With r²SCAN+rVV10, we obtain for CsRbAu [No. 160] a ρ of 3.83 g/cm³, a cohesive energy of the solid of 1.95 eV atom⁻¹ and a D(EF) of 0.701 per eV per atom.